Computed values

compound, case, theory, remark, result
amorphous gallium-zinc oxide (1:1 Ga:Zn), "O atom (neighbours Ga at 1.80 Å (which has 4 O), Ga at 1.84 Å (4 O), Zn at 1.96 Å (4 O)), pristine, quenched model 5, 1 eV broadening, energies calibrated against the measured ZnO peak", r2SCAN with a full core hole, such values missed their lab check; a learned potential made the glass, "O K-edge onset energy (σ = 0.25 Mb) 532.62 eV; O K-edge XAS centroid (528–548 eV) 539.02 eV; E_peak (O K-edge XAS, peak 1 of 2) 536.3 eV; energy of the 2nd of 2 maxima in the oxygen K-edge X-ray absorption spectrum 540.2 eV"
amorphous indium-gallium oxide (1:1 In:Ga), "O atom (neighbours Ga at 1.92 Å (which has 5 O), In at 2.08 Å (5 O), In at 2.10 Å (5 O)), pristine, quenched model 6, 1 eV broadening, energies calibrated against the measured ZnO peak", r2SCAN with a full core hole, such values missed their lab check; a learned potential made the glass, "O K-edge onset energy (σ = 0.25 Mb) 531.45 eV; O K-edge XAS centroid (528–548 eV) 538.59 eV; E_peak (O K-edge XAS, peak 1 of 3) 533.2 eV; energy of the 2nd of 3 maxima in the oxygen K-edge X-ray absorption spectrum 539.7 eV; position of the 3rd of 3 oxygen K-edge X-ray absorption peaks 543.4 eV"
amorphous In-Ga oxide (In:Ga = 1:5), "O atom (neighbours Ga at 1.95 Å (which has 4 O), Ga at 1.98 Å (5 O), Ga at 2.01 Å (5 O), Ga at 2.27 Å (5 O); 3.87 Å from the defect) at an O vacancy (charge +2; the missing O was bonded to 1 In and 2 Ga; nearest metals Ga at 2.4 Å, Ga at 2.6 Å, In at 2.6 Å, In at 3.0 Å and Ga at 3.1 Å), 1 eV broadening, energy scale calibrated to ZnO's measured peak", r2SCAN with a full core hole, such values missed their lab check; a learned potential made the glass; includes a lasting rearrangement of the glass, "O K-edge onset energy (σ = 0.25 Mb) 532.62 eV; O K-edge XAS centroid (528–548 eV) 538.79 eV; E_peak (O K-edge XAS, peak 1 of 3) 534.9 eV; energy of the 2nd of 3 maxima in the oxygen K-edge X-ray absorption spectrum 541.4 eV; position of the 3rd of 3 oxygen K-edge X-ray absorption peaks 546.2 eV"
"amorphous multicomponent oxide with In, Ga and Zn cations in a mole ratio of 2:1:1", "O atom (neighbours Ga at 1.89 Å (which has 4 O), Zn at 2.02 Å (4 O), In at 2.27 Å (6 O), In at 2.35 Å (6 O)), pristine, quenched model 6, 1 eV broadening, energies calibrated against the measured ZnO peak", r2SCAN with half a core hole, such values missed their lab check; a learned potential made the glass, "O K-edge onset energy (σ = 0.25 Mb) 531.78 eV; O K-edge XAS centroid (528–548 eV) 538.73 eV; E_peak (O K-edge XAS, peak 1 of 2) 534.2 eV; energy of the 2nd of 2 maxima in the oxygen K-edge X-ray absorption spectrum 539.0 eV"
amorphous indium-zinc oxide (2:1 In:Zn), "random O atom, free of defects", r2SCAN with half a core hole, such values missed their lab check; a learned potential made the glass, "arithmetic mean of the oxygen K-edge onsets of the 10 sites whose bonding environment is 3 In (defined at 0.25 Mb, 1 eV spectral broadening, energy axis calibrated with the measured ZnO peak) 531.18 eV; site-averaged oxygen K-edge X-ray absorption onset for the 26 atoms bound to 3 indium and 1 zinc (taken at 0.25 Mb after 1 eV broadening and calibration to the experimental peak of ZnO) 531.42 eV; arithmetic mean of the oxygen K-edge onsets of the 9 sites whose bonding environment is 4 In (defined at 0.25 Mb, 1 eV spectral broadening, energy axis calibrated with the measured ZnO peak) 531.40 eV; site-averaged oxygen K-edge X-ray absorption onset for the 4 atoms bound to 1 indium and 3 zinc (taken at 0.25 Mb after 1 eV broadening and calibration to the experimental peak of ZnO) 531.79 eV; 64-site mean of the normalised first moment M_1/M_0 of the O K-edge XAS (528–548 eV integration window, 1 eV broadening, calibrated against the measured ZnO peak) 538.45 eV; lowest of 64 site-resolved oxygen K-edge absorption centroids (taken from 528 to 548 eV, spectra broadened by 1 eV and calibrated to the experimental ZnO peak) 537.74 eV"
amorphous gallium-zinc oxide (1:2 Ga:Zn), "O atom (neighbours Ga at 1.86 Å (which has 4 O), Ga at 1.91 Å (4 O), Zn at 2.05 Å (4 O), Zn at 2.05 Å (4 O); 3.43 Å from the defect) at an O vacancy (charge +2; the missing O was bonded to 1 Ga and 2 Zn; nearest metals Zn at 2.5 Å, Zn at 2.5 Å, Ga at 2.9 Å, Ga at 3.1 Å and Ga at 3.4 Å), 1 eV broadening applied, energy calibrant: measured ZnO peak", r2SCAN with half a core hole, such values missed their lab check; a learned potential made the glass; includes a lasting rearrangement of the glass, "O K-edge onset energy (σ = 0.25 Mb) 532.89 eV; O K-edge XAS centroid (528–548 eV) 539.54 eV; E_peak (O K-edge XAS, peak 1 of 2) 535.6 eV; energy of the 2nd of 2 maxima in the oxygen K-edge X-ray absorption spectrum 538.2 eV"
"amorphous multicomponent oxide with In, Ga and Zn cations in a mole ratio of 2:1:3", "O atom (neighbours Ga at 1.84 Å (which has 4 O), Zn at 2.03 Å (4 O), In at 2.17 Å (6 O), In at 2.20 Å (6 O)), pristine, quenched model 3, 1 eV broadening, energies calibrated against the measured ZnO peak", r2SCAN with a full core hole, such values missed their lab check; a learned potential made the glass, "O K-edge onset energy (σ = 0.25 Mb) 532.50 eV; O K-edge XAS centroid (528–548 eV) 538.85 eV; E_peak (O K-edge XAS, peak 1 of 4) 534.2 eV; energy of the 2nd of 4 maxima in the oxygen K-edge X-ray absorption spectrum 537.6 eV; position of the 3rd of 4 oxygen K-edge X-ray absorption peaks 540.2 eV; 4th peak energy in O K-XANES (of 4 peaks) 544.8 eV"
amorphous In-Ga-Zn oxide (In:Ga:Zn = 3:2:1), "O atom (neighbours Ga at 1.85 Å (which has 4 O), Zn at 1.86 Å (4 O), In at 2.06 Å (5 O); 2.32 Å from the defect) at an O vacancy (charge +2; the missing O was bonded to 1 In, 2 Ga and 1 Zn; nearest metals In at 2.3 Å, Zn at 2.4 Å, Ga at 2.6 Å, Ga at 2.7 Å and Ga at 3.1 Å), 1 eV broadening, energy scale calibrated to ZnO's measured peak", r2SCAN with half a core hole, such values missed their lab check; a learned potential made the glass, "O K-edge onset energy (σ = 0.25 Mb) 532.18 eV; O K-edge XAS centroid (528–548 eV) 538.87 eV; E_peak (O K-edge XAS, peak 1 of 2) 537.3 eV; energy of the 2nd of 2 maxima in the oxygen K-edge X-ray absorption spectrum 543.4 eV"
amorphous indium-gallium oxide (2:1 In:Ga), "O atom (neighbours Ga at 1.89 Å (which has 5 O), Ga at 1.90 Å (4 O), In at 2.18 Å (5 O)), pristine, quenched model 1, 1 eV broadening, energies calibrated against the measured ZnO peak", LAK with a full core hole on r2SCAN geometries, such values missed their lab check; a learned potential made the glass, "O K-edge onset energy (σ = 0.25 Mb) 532.08 eV; O K-edge XAS centroid (528–548 eV) 538.60 eV; E_peak (O K-edge XAS, peak 1 of 3) 534.2 eV; energy of the 2nd of 3 maxima in the oxygen K-edge X-ray absorption spectrum 538.2 eV; position of the 3rd of 3 oxygen K-edge X-ray absorption peaks 546.1 eV"
"amorphous multicomponent oxide with In, Ga and Zn cations in a mole ratio of 2:3:1", "O atom (of a hydroxyl; neighbours Ga at 1.86 Å (which has 4 O), In at 2.11 Å (6 O); H at 1.023 Å; 1.02 Å from the defect) at interstitial H (charge +1; as a hydroxyl; nearest metals Ga at 2.3 Å, In at 2.6 Å, In at 2.7 Å, In at 2.9 Å and In at 2.9 Å), 1 eV broadening applied, energy calibrant: measured ZnO peak", r2SCAN with a full core hole, such values missed their lab check; a learned potential made the glass, "O K-edge onset energy (σ = 0.25 Mb) 533.29 eV; O K-edge XAS centroid (528–548 eV) 539.76 eV; E_peak (O K-edge XAS, peak 1 of 3) 534.5 eV; energy of the 2nd of 3 maxima in the oxygen K-edge X-ray absorption spectrum 537.3 eV; position of the 3rd of 3 oxygen K-edge X-ray absorption peaks 540.3 eV"
amorphous InGaZnO4 (cooled at 3 K/ps), "O atom (of a hydroxyl; neighbours Zn at 2.01 Å (which has 4 O), Zn at 2.03 Å (4 O), In at 2.19 Å (6 O); H at 1.004 Å; 1.0 Å from the defect) at interstitial H (charge +1; as a hydroxyl; nearest metals Zn at 2.4 Å, Zn at 2.4 Å, In at 2.6 Å, Zn at 2.7 Å and In at 2.9 Å), 1 eV broadening, energy scale calibrated to ZnO's measured peak", r2SCAN with half a core hole, such values missed their lab check; a learned potential made the glass, O K-edge onset energy (σ = 0.25 Mb) 534.16 eV; O K-edge XAS centroid (528–548 eV) 540.22 eV; photon energy at the only peak of the oxygen K-edge X-ray absorption spectrum 540.1 eV
amorphous gallium-zinc oxide (2:1 Ga:Zn), "O atom (neighbours Ga at 1.80 Å (which has 4 O), Zn at 1.90 Å (4 O), Zn at 1.97 Å (5 O)), pristine, quenched model 7, 1 eV broadening, energies calibrated against the measured ZnO peak", LAK with a full core hole on r2SCAN geometries, such values missed their lab check; a learned potential made the glass, "O K-edge onset energy (σ = 0.25 Mb) 532.02 eV; O K-edge XAS centroid (528–548 eV) 539.11 eV; E_peak (O K-edge XAS, peak 1 of 2) 537.1 eV; energy of the 2nd of 2 maxima in the oxygen K-edge X-ray absorption spectrum 545.7 eV"
amorphous form of Ga2O3, "O atom (of a hydroxyl; neighbours Ga at 1.88 Å (which has 4 O), Ga at 1.94 Å (5 O); H at 0.976 Å; 0.98 Å from the defect) at interstitial H (charge +1; as a hydroxyl; nearest metals Ga at 2.5 Å, Ga at 2.5 Å, Ga at 2.8 Å, Ga at 2.9 Å and Ga at 3.2 Å), 1 eV broadening applied, energy calibrant: measured ZnO peak", r2SCAN with half a core hole, such values missed their lab check; a learned potential made the glass; includes a lasting rearrangement of the glass, "O K-edge onset energy (σ = 0.25 Mb) 534.55 eV; O K-edge XAS centroid (528–548 eV) 540.48 eV; E_peak (O K-edge XAS, peak 1 of 3) 536.3 eV; energy of the 2nd of 3 maxima in the oxygen K-edge X-ray absorption spectrum 539.1 eV; position of the 3rd of 3 oxygen K-edge X-ray absorption peaks 543.4 eV"
amorphous indium-gallium oxide (3:1 In:Ga), "O atom (neighbours In at 2.11 Å (which has 5 O), In at 2.14 Å (5 O), In at 2.25 Å (5 O), In at 2.55 Å (5 O); 2.35 Å from the defect) at an O vacancy (charge +2; the missing O was bonded to 3 In; nearest metals In at 2.2 Å, In at 2.3 Å, In at 2.4 Å, Ga at 3.6 Å and Ga at 3.8 Å), 1 eV broadening applied, energy calibrant: measured ZnO peak", LAK with a full core hole on r2SCAN geometries, such values missed their lab check; a learned potential made the glass; includes a lasting rearrangement of the glass, "O K-edge onset energy (σ = 0.25 Mb) 531.44 eV; O K-edge XAS centroid (528–548 eV) 537.86 eV; E_peak (O K-edge XAS, peak 1 of 2) 533.0 eV; energy of the 2nd of 2 maxima in the oxygen K-edge X-ray absorption spectrum 539.1 eV"
"amorphous multicomponent oxide with In, Ga and Zn cations in a mole ratio of 1:1:2", "O atom (neighbours Ga at 1.96 Å (which has 5 O), Zn at 2.08 Å (5 O), In at 2.15 Å (6 O), In at 2.18 Å (5 O)), pristine, quenched model 7, 1 eV broadening, energies calibrated against the measured ZnO peak", LAK with a full core hole on r2SCAN geometries, such values missed their lab check; a learned potential made the glass, "O K-edge onset energy (σ = 0.25 Mb) 531.67 eV; O K-edge XAS centroid (528–548 eV) 538.88 eV; E_peak (O K-edge XAS, peak 1 of 2) 533.8 eV; energy of the 2nd of 2 maxima in the oxygen K-edge X-ray absorption spectrum 538.8 eV"
amorphous In-Ga-Zn oxide (In:Ga:Zn = 5:1:3), "O atom (of a hydroxyl; neighbours In at 2.21 Å (which has 6 O), In at 2.24 Å (5 O), In at 2.37 Å (6 O); H at 0.992 Å; 0.99 Å from the defect) at interstitial H (charge +1; as a hydroxyl; nearest metals Ga at 2.5 Å, In at 2.6 Å, In at 2.6 Å, In at 2.9 Å and In at 3.1 Å), 1 eV broadening, energy scale calibrated to ZnO's measured peak", r2SCAN with a full core hole, such values missed their lab check; a learned potential made the glass, "O K-edge onset energy (σ = 0.25 Mb) 533.06 eV; O K-edge XAS centroid (528–548 eV) 539.39 eV; E_peak (O K-edge XAS, peak 1 of 4) 535.0 eV; energy of the 2nd of 4 maxima in the oxygen K-edge X-ray absorption spectrum 538.9 eV; position of the 3rd of 4 oxygen K-edge X-ray absorption peaks 540.7 eV; 4th peak energy in O K-XANES (of 4 peaks) 546.6 eV"